Computed values

Within PBEsol, TaV2W3 (P4/mmm) (remark: without LO-TO splitting) is found to have a highest phonon wavenumber at q = 0 (without LO–TO splitting) of 309 1/cm.